orthorhombic Li3NbO4 (lithium orthoniobate) (space group Pmn2_1) by DFT (LDA) (remark: doubtful) -> hole effective mass (harmonic mean over directions) 3.402 m0
orthorhombic Bi3AsSe3O4 (space group Amm2) by SCAN+rVV10 (remark: doubtful) -> hole effective mass (harmonic mean over directions) 0.465 m0
ZnCdHg4Se2Te4 (space group C2) by DFT (r2SCAN) (remark: doubtful) -> hole effective mass (harmonic mean over directions) 1.243 m0
InSbO3 (space group R-3) by HSEsol (remark: doubtful) -> hole effective mass (harmonic mean over directions) 1.591 m0
triclinic Na8Mo2N4SO3 (space group P1) by DFT (r2SCAN) (remark: doubtful) -> hole effective mass (harmonic mean over directions) 6.508 m0
trigonal KMgSbCl6 (space group P312) by DFT-PBEsol (remark: doubtful) -> hole effective mass (harmonic mean over directions) 8.277 m0
rhombohedral Zn2HfGeO6 (space group R3) by DFT (r2SCAN) (remark: doubtful) -> hole effective mass (harmonic mean over directions) 1.346 m0
monoclinic Sr2Cu2In2Se5S (space group Cm) by DFT (r2SCAN) (remark: doubtful) -> hole effective mass (harmonic mean over directions) 0.617 m0
tetragonal InGa2Al2N5 (space group I4mm) by DFT-PBEsol -> hole effective mass (harmonic mean over directions) 0.491 m0, Hill-averaged shear modulus G_H 136.2 GPa, E_VRH 336.7 GPa, second-order elastic constant C11 464.2 GPa, second-order elastic constant C12 49.76 GPa
orthorhombic CsKPtTe2 (space group Imm2) by mBJ -> hole effective mass (harmonic mean over directions) 1.136 m0
tetragonal Mg2Zn3S4Se (space group I-4m2) by r2SCAN+D3(BJ) -> hole effective mass (harmonic mean over directions) 0.528 m0
Li2SiF6 (space group P321) by DFT (r2SCAN) (remark: doubtful) -> hole effective mass (harmonic mean over directions) 4.674 m0
orthorhombic InAlBP3 (space group Pmn2_1) by DFT-PBEsol -> hole effective mass (harmonic mean over directions) 0.286 m0, Hill-averaged shear modulus G_H 52.48 GPa, E_VRH 132.1 GPa, Poisson's ratio from the Hill-averaged bulk and shear moduli 0.259, empirically estimated Vickers hardness 7.924 GPa
trigonal InSbSSe2 (space group P3m1), two-dimensional structure, 2-layer-thick film by HLE17 -> hole effective mass (harmonic mean over directions) 0.591 m0
Ba6PtS5 (space group C2/m) by r2SCAN+rVV10 (remark: doubtful) -> hole effective mass (harmonic mean over directions) 0.915 m0
monoclinic Cd2MgZn5Te8 (space group Cm) by hybrid DFT (HSE06) -> hole effective mass (harmonic mean over directions) 0.256 m0, alloy formation enthalpy from the Pmm2 parent compounds CdZn3Te4 and CdMg3Te4 3.514 meV per atom